{"compound": "(100) intermetallic TiRhCu2 surface", "space_group": "I4/mmm", "system": "film thickness 5.3 Å", "method": "WC", "density of states within about 0.2 eV of the Fermi level [states/eV per atom]": 0.771}
{"compound": "intermetallic La4Pd2Sn5", "space_group": "C2/m", "method": "HSE06", "density of states within about 0.4 eV of the Fermi level [states/eV per atom]": 0.386}